Relaxed structures from a DFT study of the reaction Rh(EtCp)(CO)2* + O* → Rh(CO)2* + cyclo[C(CH2CH3)(O)CHCHCHCH]* on Rh(111) precovered with 7.6 O per nm²

They can include metastable forms and reference structures, such as a clean host or a free molecule. Learned potentials proposed many of the starting structures, and made any amorphous part.

A slab (O12Rh100), relaxed in rev-vdW-DF2 with the first 50 atoms held:
112
Lattice="13.4753 0 0 -6.7377 11.67 0 0 0 25" pbc="T T F"
Rh 0 1.556 6
Rh 2.695 1.556 6
Rh 5.39 1.556 6
Rh 8.085 1.556 6
Rh 10.78 1.556 6
Rh -1.347 3.89 6
Rh 1.348 3.89 6
Rh 4.043 3.89 6
Rh 6.738 3.89 6
Rh 9.433 3.89 6
Rh -2.695 6.224 6
Rh 0 6.224 6
Rh 2.695 6.224 6
Rh 5.39 6.224 6
Rh 8.085 6.224 6
Rh -4.043 8.558 6
Rh -1.347 8.558 6
Rh 1.348 8.558 6
Rh 4.043 8.558 6
Rh 6.738 8.558 6
Rh -5.39 10.892 6
Rh -2.695 10.892 6
Rh 0 10.892 6
Rh 2.695 10.892 6
Rh 5.39 10.892 6
Rh 1.348 0.778 8.2
Rh 4.043 0.778 8.2
Rh 6.738 0.778 8.2
Rh 9.433 0.778 8.2
Rh 12.128 0.778 8.2
Rh 0 3.112 8.2
Rh 2.695 3.112 8.2
Rh 5.39 3.112 8.2
Rh 8.085 3.112 8.2
Rh 10.78 3.112 8.2
Rh -1.347 5.446 8.2
Rh 1.348 5.446 8.2
Rh 4.043 5.446 8.2
Rh 6.738 5.446 8.2
Rh 9.433 5.446 8.2
Rh -2.695 7.78 8.2
Rh 0 7.78 8.2
Rh 2.695 7.78 8.2
Rh 5.39 7.78 8.2
Rh 8.085 7.78 8.2
Rh -4.043 10.114 8.2
Rh -1.347 10.114 8.2
Rh 1.348 10.114 8.2
Rh 4.043 10.114 8.2
Rh 6.738 10.114 8.2
Rh 12.122 2.328 10.318
Rh -2.69 4.657 10.346
Rh -0.004 4.659 10.344
Rh 2.698 4.667 10.328
Rh -4.044 7.005 10.347
Rh 1.339 7.007 10.33
Rh 5.395 0.005 10.358
Rh 8.087 0.007 10.377
Rh 10.781 0.014 10.399
Rh 1.35 2.318 10.357
Rh 4.056 2.313 10.379
Rh 6.744 2.331 10.35
Rh 9.422 2.335 10.387
Rh 5.391 4.676 10.367
Rh 8.084 4.671 10.388
Rh -1.368 7.006 10.371
Rh 4.047 7.015 10.358
Rh 6.749 7.004 10.397
Rh -2.706 9.346 10.375
Rh 2.701 9.334 10.37
Rh 5.398 9.331 10.364
Rh 8.084 9.333 10.389
Rh -0.013 9.354 10.387
Rh -4.043 11.656 10.376
Rh 6.719 11.666 10.379
Rh 0.015 1.588 12.528
Rh 1.381 3.919 12.499
Rh 3.994 3.931 12.512
Rh -0.002 6.2 12.521
Rh 2.636 6.209 12.509
Rh 1.302 8.469 12.52
Rh 2.67 1.652 12.582
Rh -1.271 3.917 12.579
Rh 9.435 3.913 12.621
Rh 6.678 3.955 12.55
Rh -2.624 6.172 12.572
Rh 5.343 6.169 12.561
Rh -4.034 8.55 12.628
Rh -1.308 8.485 12.581
Rh 0.005 10.827 12.65
Rh 2.686 10.85 12.579
Rh -5.409 10.942 12.6
Rh 5.33 1.62 12.674
Rh 10.842 1.572 12.705
Rh 8.112 6.182 12.701
Rh 3.965 8.492 12.678
Rh 5.347 10.883 12.662
Rh 8.112 1.579 12.848
Rh 6.717 8.541 12.848
Rh -2.737 10.878 12.791
O -1.162 2.418 13.848
O 5.427 0.028 13.857
O 2.575 0.198 13.864
O 9.539 2.413 13.906
O 6.633 2.543 13.869
O 9.579 5.449 13.881
O 5.253 7.571 13.899
O 8.165 7.739 13.909
O -2.593 9.149 13.869
O 3.96 10.101 13.882
O 6.752 10.251 13.899
O 1.375 11.514 13.887
